{"formula": "Sc5AlN6", "sg": "R32, No. 155", "xc": "PET-OMAD-S (machine-learned potential)", "ΔE_f [eV per atom]": -1.83}
{"formula": "GeSi3O8", "sg": "P321, No. 150", "case": "P321 configuration, 50% heteroatomic pairs", "xc": "DFT (PBE)", "ΔE_f [eV per atom]": -2.49}
{"formula": "MgCoTe2", "sg": "P-4m2, No. 115", "xc": "MACE-MPA-0 (machine-learned potential)", "remark": "not the ground state", "ΔE_f [eV per atom]": -0.26}
{"formula": "tetragonal SrTiO3", "sg": "I4/mcm, No. 140", "xc": "vdW-DF", "ΔE_f [eV per atom]": -3.47, "observed": "SrTiO3 (Pm-3m): formation enthalpy -3.46 eV/atom"}